ordered K0.5Na0.5H (space group Fd-3m) by HSE → calculated direct band gap 4.76 eV
BaCa2Bi2 (space group P-3m1) by HSE → calculated direct band gap 1.73 eV